Ni2RhZn (space group I4/mmm) by r²SCAN → permittivity at 633 nm (ε1) -13, permittivity at 633 nm (ε2) 32